V_O filled by one H in amorphous In-Al-O, In:Al = 2:1; DD-PBE0 (remark: a learned potential made the glass; not checked against measurements; some of its traps are shallow in r2SCAN, and may ionise in a larger cell; at some sites another trap is over 1 eV lower); standard deviation over sites of the transition level (+1/-1): 0.39 eV; standard deviation over sites of the transition level (+1/-1, after any downhill hop at each charge): 0.37 eV
V_O filled by one H in amorphous Ga-Sn-O, Ga:Sn = 1:1; HISS (remark: a learned potential made the glass; not checked against measurements; some of its traps are shallow in r2SCAN, and may ionise in a larger cell; at some sites another trap is over 1 eV lower); standard deviation over sites of the transition level (+1/-1): 0.41 eV; standard deviation over sites of the transition level (+1/-1, after any downhill hop at each charge): 0.55 eV
V_O defect in amorphous Sn-Zn oxide, Sn/Zn = 1/1; DFT-HSE06 (remark: a learned potential made the glass; not checked against measurements; the RPA puts such levels lower in energy; some of its traps are shallow in r2SCAN, and may ionise in a larger cell); standard deviation over sites of the transition level (+2/0): 0.38 eV; standard deviation over sites of the transition level (+2/0, after any downhill hop at each charge): 0.31 eV; standard deviation over sites of the transition level (+2/0, with both charges kept at one site): 0.25 eV
amorphous In2O3 containing an O_i defect; DFT-r2SCAN (remark: a learned potential made the glass; not checked against measurements, and a related check on crystals missed); standard deviation over sites of the transition level (0/-2): 0.22 eV; standard deviation over sites of the transition level above valence band (0/-2): 0.27 eV
hydrogen interstitial (H_i) in a-Al-Sn-Zn-O with Al:Sn:Zn = 1:2:4; DFT-r2SCAN (remark: a learned potential made the glass; not checked against measurements; the RPA puts such levels lower in energy; some of its traps are shallow in r2SCAN, and may ionise in a larger cell); standard deviation over sites of the transition level (+1/-1): 0.21 eV; standard deviation over sites of the transition level (+1/-1, after any downhill hop at each charge): 0.25 eV
chlorine incorporated in place of oxygen in an amorphous In-Zn-O network (In-to-Zn ratio of 1 to 5); DFT-HSE06 (remark: a learned potential made the glass; not checked against measurements; some sites trap no further electrons; some of its traps are shallow in r2SCAN, and may ionise in a larger cell); standard deviation over sites of the transition level (+1/-1): 0.49 eV
interstitial O in amorphous Ga-Zn-O with an Ga/Zn atomic ratio of 2/1; DFT-r2SCAN (remark: a learned potential made the glass; not checked against measurements, and a related check on crystals missed); standard deviation over sites of the transition level (0/-2): 0.19 eV; standard deviation over sites of the transition level above valence band (0/-2): 0.30 eV
hydrogen interstitial (H_i) in a-In-Mg-Zn-O with In:Mg:Zn = 3:1:2; DFT-r2SCAN (remark: a learned potential made the glass; not checked against measurements; the RPA puts such levels lower in energy; some of its traps are shallow in r2SCAN, and may ionise in a larger cell); standard deviation over sites of the transition level (+1/-1): 0.27 eV; standard deviation over sites of the transition level (+1/-1, after any downhill hop at each charge): 0.27 eV
V_O defect in amorphous In-Sn oxide, In/Sn = 1/1; DFT-r2SCAN (remark: a learned potential made the glass; not checked against measurements; the RPA puts such levels lower in energy; some of its traps are shallow in r2SCAN, and may ionise in a larger cell); standard deviation over sites of the transition level (+2/0): 0.35 eV; standard deviation over sites of the transition level (+2/0, after any downhill hop at each charge): 0.18 eV; standard deviation over sites of the transition level (+2/0, with both charges kept at one site): 0.26 eV